Formula; Symmetry; Method; Largest single-site spin moment (m_max) [Bohr magnetons]
CrF6Ni; R-3, #148; PBEsol; 1.771